DFT results

At the GGA-PBE level, a neutral N-site vacancy (site 3 of 4) in AlBN₂ (Cm) (under -0.5% of biaxial strain in the (001) plane (on the ordered crystal's own axes), 32-atom cell) shows a net spin moment of the cell of 0.999 μB and a largest spin moment on one atom of 0.155 μB.
According to GGA-PBEsol, Ge substituting for P (8-fold site) in K₈LiAlP₄ (C2/m) (25% Ge) has a net spin moment of the cell of 1.027 μB and a largest spin moment on one atom of 0.259 μB.
At the PBE+D3(BJ) level, Si substituting for P in TiPI (P3m1) (1 in 9) (remark: doubtful) shows a net spin moment of the cell of 0.497 μB and a largest spin moment on one atom of 0.047 μB.
At the GGA-PBE level, Ge substituting for P in Mg₂PBr (R3m) (1 in 7) shows a net spin moment of the cell of 1 μB and a largest spin moment on one atom of 0.219 μB.
At the GGA-PBEsol level, Bi substituting for Mg (site 1 of 2) in ordered MgGe₀.₅Si₀.₅N₂ (P2₁) (1 in 8) shows a net spin moment of the cell of 1 μB and a largest spin moment on one atom of 0.111 μB.
According to PW91, a neutral Y vacancy in LaYO3 (P3m1) (30-atom cell) has a net spin moment of the cell of 3 μB and a largest spin moment on one atom of 0.554 μB.
According to GGA-PBE, B substituting for Si in GeSiN2O (P21) (25% B) has a net spin moment of the cell of 1 μB and a largest spin moment on one atom of 0.226 μB.
At the GGA-PBEsol level, Co substituting for Ru (next to 6 Ge, 6 Ru and 1 Si) in ordered RuGe₀.₇₅Si₀.₂₅ (R3) (1 in 16) shows a net spin moment of the cell of 1 μB and a largest spin moment on one atom of 0.730 μB.